DFT results

When a Ga atom (bonded to 5 O; 2.62 Å from the defect) at interstitial H (charge -1; as a hydroxyl; nearest metals In at 2.4 Å, Ga at 2.6 Å, In at 2.8 Å, Ga at 3.1 Å and Ga at 3.3 Å) in amorphous In-Ga oxide (In:Ga = 1:1) is calculated with HSE06 on r2SCAN geometries (remark: such values missed their lab check; a learned potential made the glass; metals trap two of the electrons, and in HSE06 such forms are almost never as stable as charge +1), the ⁷¹Ga quadrupole coupling constant (C_Q) is 28.9 MHz. When the P-vacancy pair (P_In–V_In) in InP (charge -1, Cs symmetry, local vibrational mode: the 2nd highest of 10 found about its light atoms) is calculated with DFT (r2SCAN) (remark: further local modes may be missing), the fractional contribution of the defect's phosphorus atom to the kinetic energy of the mode is 0.58, the fractional contribution to the mode's kinetic energy from one P neighbor 2.29 Å from the defect P (top contributor of 2 such neighbors) is 0.13, the kinetic energy distribution (KED) fraction of the mode for P at 2.29 Å from the defect P (lower-share atom of 2) is 0.09, the squared amplitude of the mode's normalized mass-weighted eigenvector on one P atom 2.19 Å from the defect's P is 0.06, the squared amplitude of the mode's normalized mass-weighted eigenvector on one P atom 2.28 Å from the defect's P is 0.05 and the tilt of the defect P atom's oscillation direction away from ⟨110⟩ is 9 °. When the reaction SiH3CH3* → CH3* + SiH3* on Si-terminated TaSi2(10-12) precovered with 6.5 I per nm² (1.53 nm² cell) is calculated with harmonic transition-state theory on RPBE//rev-vdW-DF2 (remark: the surface itself rearranges; the layer rearranges into a higher form than its reference, and a lower one may exist; an adsorbed state may be short-lived; the barrier may be far too high, as the path may not begin at the reactant's lowest pose; the search may have missed a lower arrangement of the layer; only an estimate, as no saddle converged), the log₁₀(k_−1/s⁻¹), reverse step, per site with θ = 1 for each reacting adsorbate, T = 300 °C is 8.7. We ran LAK on r2SCAN geometries on an In atom (bonded to 6 O; 3.65 Å from the defect) at interstitial H (charge -1; as a hydroxyl; nearest metals Ga at 2.3 Å, Ga at 2.3 Å, Ga at 2.7 Å, In at 2.8 Å and In at 2.9 Å) in amorphous phase of In-Ga-Zn-O with 2:3:1 cation stoichiometry (remark: such values missed their lab check, which had only other elements; a learned potential made the glass; metals trap two of the electrons, and in HSE06 such forms are almost never as stable as charge +1) and found that its C_Q (e²qQ/h) of ¹¹⁵In is 190 MHz. We ran HSE06 ΔSCF on r2SCAN+rVV10 geometries on a surface O atom (bonded to 2 Ti, and to Si of the adsorbate; 0.7 Å below the adsorbate-free surface's top heavy atom) beside intact adsorbed Si(nPr)Cl3 on hydroxylated anatase TiO2(001), with 4.7 terminal OH per nm² (coverage 0.78 per nm²) (remark: its lab check passed, but had no case like this; the real surface's full reconstruction is left out) and found that its O 1s binding energy (referenced to the vacuum level of the adsorbate-free surface, calibrated to one measured line) is 536.81 eV and its ΔEB(O 1s) relative to the substrate line is 1.05 eV. When a shorted capacitor of tetragonal (P4mm) PbTiO3 (001) between Pt(001) electrodes (17 cation planes thick, ending in PbO, fcc Pt strained to fit the film, abrupt single-domain model, with Ba in place of all the outermost cations at its top interface, at the top electrode) is calculated with TASK on r2SCAN+rVV10 geometries (remark: the same calculation in r2SCAN+rVV10 missed its lab check; carriers spilled into the film in r2SCAN+rVV10, so barriers and fields reflect a pinned band edge, not the interface; includes any change in the interface's bonding), the Φn(P away from electrode) − Φn(P toward electrode) is 1.88 eV. We ran r2SCAN+rVV10 on PH3 adsorbed on bare 4H-SiC(11-20) (coverage 0.93 per nm², intact) (remark: at best metastable, as a reacted form is lower in r2SCAN+rVV10) and found that its sum of the net atomic Bader charges over the adsorbate is 0.03 e and its vacuum-level change caused by the adsorbate is -0.91 eV. We ran ωB97M-V/SMD//B3LYP-D4 with no outer waters on [TeO2F2]²⁻ dissolved in water (see-saw coordination, S = 0 state) and found that its WBI(Te–F) is 0.32 and its Te–O(oxo) WBI is 1.01. When an O atom (bonded to 2 Ga and 1 Zn; 2.77 Å from the defect) (the lower in shift of 2 such) at interstitial H (charge -1; as H on metal; nearest metals Ga at 1.6 Å, Ga at 2.7 Å, Zn at 3.0 Å, Zn at 3.0 Å and Ga at 3.1 Å) in amorphous Ga-Zn oxide (Ga:Zn = 2:1) is calculated with DFT (r2SCAN) (remark: not checked against measurements; a learned potential made the glass; usually not the lowest form at this charge; without the cell's charged background, about 0.2 eV higher per unit of positive charge; with the core hole its sign may differ), the initial-state O 1s core-level shift (CLS) from the mean O binding energy in the defect-free film is -0.35 eV and the change in the atom's initial-state O 1s binding energy on introducing the defect is -0.10 eV. When gaseous Ti(CH2Ph)Cl3 (name: (benzyl)trichlorotitanium) is calculated with PBE0-D3(BJ)//ωB97X-D3(BJ) (remark: not checked against measurements), the vertical IE is 8.43 eV, the adiabatic IE is 8.06 eV, the EA_v is 1.89 eV, the EA_ad is 2.39 eV and the anion VDE is 2.74 eV. When a Zn atom (neighbours O at 2.00, 2.02 and 2.03 Å; H at 1.64 Å; nearest metal Zn at 2.86 Å; 1.64 Å from the defect) at interstitial H (charge -1; as H on metal; nearest metals Zn at 1.6 Å, Zn at 1.8 Å, Zn at 2.7 Å, Zn at 3.0 Å and Ga at 3.1 Å) in amorphous phase of In-Ga-Zn-O with 1:1:4 cation stoichiometry is calculated with HSE06 ΔSCF on r2SCAN geometries (remark: not checked against measurements; a learned potential made the glass; usually not the lowest form at this charge; without the cell's charged background, about 0.2 eV higher per unit of positive charge), the Zn 2p XPS binding energy shift vs. the mean over Zn atoms in the defect-free film is -0.09 eV. We ran PBEsol ΔSCF on HSE06 geometries on an N atom (bonded to 1 Ge at 1.89 Å and 3 Ga at 1.91 to 1.98 Å; bonded to the added Ge; 1.6 Å into the GaN from the interface at the Ga face (0001) of GaN) at a Ga dangling bond (backed by three N) with Ge in place of the Ga (charge +1; spin moment 1 μB; 0.7 Å into the GaN from the interface at the Ga face (0001) of GaN) in a stack of SiO2/GaN structure with polar interfaces (remark: atoms' shifts narrowly missed their lab check; one small model of the interface) and found that its initial-state contribution to the N 1s core-level shift relative to the mean line position inside defect-free GaN is 0.46 eV and its core-hole screening term in the nitrogen 1s photoemission shift from the mean line inside the GaN before the defect is introduced is -0.01 eV. We ran harmonic transition-state theory on rev-vdW-DF2 on the reaction NiCl2* → NiCl* + Cl* on Si-terminated NiSi2(111) precovered with 8.7 Cl per nm² (in-plane cell area 1.15 nm²) (remark: this method missed its lab check on clean surfaces' barriers; the surface itself rearranges; the layer rearranges into a higher form than its reference, and a lower one may exist; the saddle has no imaginary mode on a rigid slab) and found that its log₁₀(k_−1/s⁻¹), reverse step, per site with θ = 1 for each reacting adsorbate, T = 300 °C is 4.5. We ran DFT (r2SCAN) on an extra Ni atom in densified amorphous SiO2 (charge +2, mean over cells' lowest sites) (remark: the glass is a bond-switching model) and found that its QB(Ni) is 1.38 e and its total magnetisation is 2 μ_B. We ran r2SCAN molecular dynamics on one impact of a neutral 50 eV Ar atom on α-cristobalite SiO2(101) with 4.9 single silanols per nm² (incident along the normal, on a line that passes 0.60 Å from H 0.1 Å above the top and 1.31 Å from O 0.3 Å below the top, slab at 0 K, depths below the host's highest atom, negative above it) (remark: one trajectory, not a mean) and found that its projectile dNN (t = 28.9 fs) is 1.85 angstrom, its projectile dNN (t = 34.8 fs) is 1.93 angstrom, its projectile dNN (t = 53.6 fs) is 2.21 angstrom, its projectile dNN (t = 74.9 fs) is 1.70 angstrom, its projectile dNN (t = 167.1 fs) is 2.76 angstrom and its projectile dNN (t = 272 fs) is 2.74 angstrom. We ran r2SCAN+rVV10 on the reaction O-H* + InEt3 → O-InEt2* + C2H6 (first ligand exchange) on hydroxylated α-Al2O3(0001) (15.3 bridging OH nm⁻²) (in-plane supercell area of 1.37 nm²) and found that its energy of the slab's highest occupied state with respect to vacuum after reaction and desorption of any gaseous byproduct is -4.96 eV, its E_LUMO − E_vac of the slab after reaction, with any gaseous byproduct removed is -0.94 eV and its reaction-induced change in the cell's outward surface dipole, with any gaseous byproduct removed, relative to the surface before the step is -0.39 e Å. When the Mg-Ta pair (Mg_Hf–Ta_Hf) in o-HfO2 [Pca21] (-2 charge state, S = 1/2, symmetry close to C1) is calculated with PBEsol on HSE06 geometries (remark: the electron may be partly the host's own), the total hafnium spin population is 0.13 electrons, the total magnesium spin population is 0.00 electrons, the total oxygen spin population is 0.27 electrons and the total tantalum spin population is 0.60 electrons. We ran r2SCAN molecular dynamics on a lattice O atom given an initial recoil energy in Si2N2O (sinoite phase, lattice parameters c < b < a, knock-on atom bound to 2 Si, supercell of 200 atoms at 0 K, launched with 18.8 eV in the [-0.18 0.26 1] direction, 61° from head-on toward a bonded neighbour, N atom 2.5 Å ahead and 1.3 Å off the launch line, single run) and found that its PKA displacement magnitude Δr(t = 27.48 fs) is 2.65 angstrom, its PKA displacement magnitude Δr(t = 41.64 fs) is 3.26 angstrom, its PKA displacement magnitude Δr(t = 63.57 fs) is 3.18 angstrom, its PKA displacement magnitude Δr(t = 92.56 fs) is 3.14 angstrom, its PKA displacement magnitude Δr(t = 139.1 fs) is 2.57 angstrom and its PKA displacement magnitude Δr(t = 208.52 fs) is 2.56 angstrom. We ran BEEF-vdW on rev-vdW-DF2 geometries on an ordered monolayer of the amine C12H27N (R-NH2 → RNH2*, R = dodecyl) on unfunctionalized GaN(10-10) (2.43 molecules/nm², 2 per cell) (remark: this kind of calculation missed its lab check; such changes were mostly too negative; protons moved, so the layer isn't quite the equation's product) and found that its change in work function after coating, taken as the vacuum-level step with band bending neglected is -0.79 eV. We ran DFT (r2SCAN) on Sc_Al defect near the interface between amorphous Al2O3 and the amorphous InGaZnO4 beneath it (0.5 Å into the amorphous Al2O3 from interface 2, at a site bonded to 4 O, Fermi level at the VBM of amorphous InGaZnO4, against hcp Sc and fcc Al) (remark: one site in one model; not checked against measurements) and found that its defect formation energy E_f for q = 0 is -0.31 eV. When Co on Ta's site next to a vacancy of Ta in θ-TaN [P-6m2] (in the lowest form on its migration path) is calculated with DFT (r2SCAN) (remark: not checked against measurements), the solute local moment is 2.0 μ_B and the difference in total spin moment between the defective and perfect supercells, M(defect) − M(perfect) is 2.8 μ_B. When an O atom (bonded to 3 Ga; 3.81 Å from the defect) at an O vacancy (charge 0; the missing O was bonded to 3 Ga; nearest metals Ga at 1.5 Å, Ga at 1.7 Å, Ga at 2.9 Å, Ga at 3.0 Å and Zn at 3.5 Å) in amorphous Ga-Zn-O with Ga:Zn = 5:1 is calculated with LAK on r2SCAN geometries (remark: such values missed their lab check; a learned potential made the glass), the NQCC C_Q for ¹⁷O is 4.92 MHz. We ran hybrid DFT (HSE06) on hydrogen interstitial (H_i) in amorphous In-Al oxide with In:Al = 2:1 (average over sites) (remark: a learned potential made the glass; not checked against measurements; some of its traps are shallow in r2SCAN, and may ionise in a larger cell) and found that its energy of a hydroxyl group with two neighbouring trapped electrons, referenced to the hydride (net charge -1) is -0.50 eV. We ran ωB97X-D3(BJ) on the reactant complex of the gas-phase insertion WH2Cp2 + SiHCl → WH(SiH2Cl)Cp2 (singlet) and found that its W-H bond length (bond that breaks during the reaction) is 1.75 angstrom, its Mayer bond order (MBO) of the W–H bond cleaved during the reaction is 0.59, its W-Si bond distance (bond that forms during the reaction) is 2.98 angstrom, its W-Si Mayer bond order (bond formed by the reaction) is 0.46, its Si-H bond distance (bond that forms during the reaction) is 1.85 angstrom and its Si-H Mayer bond order (bond formed by the reaction) is 0.30. We ran rev-vdW-DF2 on an ordered monolayer of the amine C4H11N (R-NH2 → RNH2*, R = butyl) on unfunctionalized MgO(100) (remark: this kind of calculation missed its lab check) and found that its most stable coverage by energy per molecule (among 3.25, 3.79 and 4.55) is 3.25 molecules/nm². When hydrogen interstitial (H_i) in amorphous In-Y oxide with In:Y = 5:1 (EF = E_CBM, μ = ½E(H2)) is calculated with HSE06 (relaxed in HSE06) (remark: a learned potential made the glass; not checked against measurements), the SD of E_form over sites (charge state +1) is 0.26 eV and the standard deviation of E_form across sites for q = -1 (only the hydride included at q = -1) is 0.36 eV. When an O atom (bonded to 3 In; 3.63 Å from the defect) at interstitial H (charge -1; as a hydroxyl; nearest metals In at 2.4 Å, In at 2.5 Å, In at 2.7 Å, In at 2.9 Å and Ga at 3.2 Å) in amorphous phase of In-Ga-Zn-O with 10:1:1 cation stoichiometry is calculated with LAK on r2SCAN geometries (remark: such values missed their lab check; a learned potential made the glass; it may ionize in a larger cell; metals trap two of the electrons, and in HSE06 such forms are almost never as stable as charge +1; includes a lasting rearrangement of the glass), the NQCC C_Q for ¹⁷O is 3.12 MHz. When an O atom (of a hydroxyl; neighbours Ga at 1.89 Å (which has 4 O), Zn at 2.10 Å (5 O), Zn at 2.21 Å (4 O); H at 0.977 Å; 0.98 Å from the defect) at interstitial H (charge +1; as a hydroxyl; nearest metals Zn at 2.3 Å, Ga at 2.5 Å, Ga at 2.6 Å, Zn at 2.7 Å and Ga at 3.1 Å) in amorphous phase of In-Ga-Zn-O with 1:3:6 cation stoichiometry is calculated with DFT (r2SCAN) (remark: not checked against measurements; a learned potential made the glass; without the cell's charged background, about 0.2 eV higher per unit of positive charge; with the core hole its sign may differ), the initial-state O 1s core-level shift (CLS) from the mean O binding energy in the defect-free film is 1.48 eV and the change in the atom's initial-state O 1s binding energy on introducing the defect is 1.86 eV. We ran RPBE on rescaled r2SCAN geometries on the Cu_Ir–O_Ir pair (with O off-center) in Ir [Fm-3m] (periodic simulation cell of 108 sites) (remark: not checked against measurements; may include binding to the vacancy beside O; only an order of magnitude, with no vibrational entropy) and found that its base-10 logarithm of the mass-action constant for pair formation at 100 °C (dilute solution, concentrations per host atom) is 3.3 and its base-10 logarithm of the mass-action constant for pair formation at 400 °C (dilute solution, concentrations per host atom) is 2.2. When Mg-doped, O-deficient tetragonal Hf0.25Zr0.75O2 (P42/nmc) with Mg on 6.25% of cation sites and compensating vacancies on 3.12% of O sites (fully relaxed, single Zr23Hf7Mg2O62 SQS) is calculated with DFT-PBEsol (remark: not checked against measurements), the shortest pseudocubic lattice parameter is 5.064 angstrom, the middle pseudocubic lattice parameter is 5.070 angstrom and the longest pseudocubic lattice constant is 5.143 angstrom. We ran DFT-PBEsol on the band of the Mo-O stretch of O bonded to Mo and Si (mixed with the Si-O stretch of O bonded to Mo and Si; one mode per cell) at the reacting site after the step O-H* + MoO2Cl2 → O-MoO2Cl* + HCl on (OH + H)/Si(100)-(2×1) with one pair on every dimer and all pairs oriented alike along the row (in-plane cell area of 1.2 nm²) (remark: the product may have lower forms) and found that its mean bond length ⟨r⟩ of the stretching bonds is 1.860 angstrom. When a Ga atom (bonded to 4 O at 1.83 to 1.97 Å) in amorphous phase of In-Ga-Zn-O with 3:1:1 cation stoichiometry (pristine structure from quench run 5) is calculated with DFT (r2SCAN) (remark: such values missed their lab check; a learned potential made the glass), the ⁷¹Ga quadrupole coupling constant (C_Q) is 23.1 MHz and the asymmetry ηQ of the quadrupole coupling tensor is 0.23.